crystal  symmetry  system  functional  result  measured
cubic AlN  F-43m  on the lattice of GaN  PBE  theoretical band gap E$_{g}$ 3.3 eV  unstrained AlN (zincblende, F-43m): band gap = 5.4 eV (298 K)
orthorhombic CoFe$_{7}$  Cmmm  -  MACE-MPA-0 (machine-learned potential)  V/N 12 Å³ per atom  -
orthorhombic FeGe$_{2}$LaPd  F222  -  PET-OMat-S (machine-learned potential)  bulk modulus 84 GPa  -
simple cubic Sn  -  started as R-3m  r²SCAN  mean density of states in a window of roughly ±0.4 eV centred on E$_{F}$ 0.534 states/eV per atom  -